Computed values

isolated Zr adatom at the A-type step (square microfacet) of Os(0001) / r2SCAN+rVV10 (remark: this method missed its lab check on barriers; the program warned about an electronic state) / hopping barrier for interlayer transport down the step, measured from the upper-edge site: 0.719 eV / push-out barrier for step descent, from the upper edge: 1.015 eV
single Sb atom adsorbed at the B step edge (triangular microfacet) of Hf(0001) / RPBE (remark: the same calculation in r2SCAN+rVV10 missed its lab check on barriers; the program warned about an electronic state) / hopping barrier for interlayer transport down the step, measured from the upper-edge site: 0.598 eV / ES barrier for descent by hopping, E_saddle(step) − E_saddle(terrace): 0.548 eV / push-out barrier for step descent, from the upper edge: 0.167 eV
a single Cu adatom at a B step (with a triangular microfacet), with Sb in every second site of its edge, of Cu(111) / r2SCAN+rVV10 (remark: this method missed its lab check on barriers; the adatom is metastable, as it's lower once it enters or rearranges the surface; it may sink or react before it hops; the added element's arrangement is assumed) / hopping barrier for interlayer transport down the step, measured from the upper-edge site: 1.014 eV / ES barrier for descent by hopping, E_saddle(step) − E_saddle(terrace): 0.920 eV